Calculated properties

Ba2CePtO6 (Fm-3m) / r²SCAN / density 7.81 g/cm^3 / formation energy with respect to competing phases -68 meV/atom / cohesive energy 5.72 eV atom⁻¹